Computed values

bilayer of MoSiGeN4 (N-Si-N-Mo-N-Ge-N from the bottom) on MoSiGeN4 (N-Ge-N-Mo-N-Si-N from the bottom) in AbBcBbA AbBcBbA stacking, stacking listed bottom to top, anions in uppercase; HSE06-D3(BJ) on r2SCAN+rVV10 geometries (remark: not checked against measurements; sensitive to the layer spacing, which this method didn't relax); energy relative to AbBcBbA BcCaCcB stacking 95.20 meV per unit cell
parallel bilayer of MoSi2N4 in AbBcBbA AbBcBbA stacking, +4% in-plane biaxial strain, sites labeled bottom to top, uppercase for anions and lowercase for cations; rev-vdW-DF2 (remark: not checked against measurements); energy relative to AbBcBbA BcCaCcB stacking 72.78 meV per unit cell; interlayer spacing between the facing atomic planes 3.557 Å
bilayer of WSiGeN4 (N-Si-N-W-N-Ge-N from the bottom) in AbBcBbA CaAbAaC stacking, stacking listed bottom to top, anions in uppercase; optB86b-vdW (remark: not checked against measurements); energy relative to AbBcBbA BcCaCcB stacking -5.77 meV per unit cell; interlayer spacing between the facing atomic planes 2.910 Å; electrostatic potential step (vacuum above minus below) -1149.4 mV; interlayer shear mode of rigid layers 15.5 cm-1; interlayer breathing mode of rigid layers 25.6 cm-1
bilayer of MoSiGeN4 (N-Ge-N-Mo-N-Si-N from the bottom) on WSi2N4 with its upper layer shifted 7/12 of the cell's long diagonal from AbBcBbA AbBcBbA stacking, sites lettered from the bottom, anions in capitals, strained to a common lattice, AbBcBbA BcCaCcB is at 1/3; r2SCAN+rVV10 (remark: not checked against measurements); energy relative to AbBcBbA BcCaCcB stacking 11.06 meV per unit cell; interlayer spacing between the facing atomic planes 2.974 Å; electrostatic potential step (vacuum above minus below) 512.7 mV